Computed values

Formula & Symmetry & Case & Method & Remark & Top optical phonon [cm-1] \\
\hline
tetragonal ordered Zn0.2Cd0.8S0.8Te0.2 & I-4, tetragonal & - & hybrid DFT (HSE06) & without LO-TO splitting & 290 \\
hexagonal ZrNiGe & P-62m, hexagonal & - & DFT (PBEsol) & without LO-TO splitting & 288 \\
Si2Te & Cmcm & at 2 GPa & vdW-DF-C09 & without LO-TO splitting & 507 \\
2H-YCuO2 & P63/mmc & at 10 GPa & DFT (PBEsol) & without LO-TO splitting & 791 \\